DFT results

Within GGA-PBE, Ta2Si3C5 [P3m1] (+1.5% uniaxial strain along [0001], other dimensions held) is found to have a density of states within about 0.2 eV of the Fermi level of 0.233 states/eV per atom, an energy relative to the unstrained cell of 3.464 meV/atom and a uniaxial stress, positive in tension of 6.111 GPa.